Simulation summary

Cu2NpRuO8 (Cmmm, #65) by r2SCAN+U -> volume 11.2 Å³ per atom
Cs2Ag2PbF6 (C2/m, #12) by r2SCAN -> mean Bader charge (Cs) 0.90 e, mean Bader charge (Ag) 0.69 e, mean Bader charge (Pb) 1.59 e, mean Bader charge (F) -0.80 e
EuY2TaO7 (Cmcm, #63) by r2SCAN -> formation energy -3.58 eV per atom
CaZnGa2Al (I-4m2) by r2SCAN -> unscreened plasma energy of free electrons 5.04 eV, least unscreened plasma energy over polarisations 3.39 eV, lowest plasmon 13.69 eV, sunlight absorbed by an opaque piece 44 %, daylight through a 10 nm film 15 %, width of hyperbolic range 0.38 eV